Calculations on an ordered monolayer of the phosphonic acid C12H27O3P (R-PO(OH)2 → RPO3* + H2, R = dodecyl) on clean Au(111) single-crystal surface (3.92 molecules/nm², 2 per cell) with rev-vdW-DF2 (remark: this kind of calculation missed its lab check; such tilts were far too large; without the herringbone reconstruction) yield an average chain tilt angle with respect to the surface normal of 45 deg.
Calculations on an ordered monolayer of the thiol C12H10S (R-SH → RS* + ½ H2, R = biphenyl-4-yl) on bare Pt(111) (4.28 molecules per nm², 2 per cell) with rev-vdW-DF2 (remark: this kind of calculation missed its lab check; such tilts were far too large) yield an average chain tilt angle with respect to the surface normal of 33 deg.
Calculations on an ordered monolayer of the carboxylic acid C9H18O2 (R-COOH → RCOO* + H*, R = octyl, H* on a surface anion) on bare monoclinic ZrO2(-111) (4.51 molecules per nm², 2 per cell) with rev-vdW-DF2 (remark: this kind of calculation missed its lab check; such tilts were far too large) yield an average chain tilt angle with respect to the surface normal of 43.5 deg.
With rev-vdW-DF2, we obtain for an ordered monolayer of the thiol C10H5F17S (R-SH → RS* + H*, R = 1H,1H,2H,2H-perfluorodecyl, H* on a surface anion) on pristine (101) face of TiO2 in the anatase structure (2.07 molecules/nm², 2 per cell) (remark: this kind of calculation missed its lab check; such tilts were far too large; protons moved, so the layer isn't quite the equation's product) an average chain tilt angle with respect to the surface normal of 60.5 deg.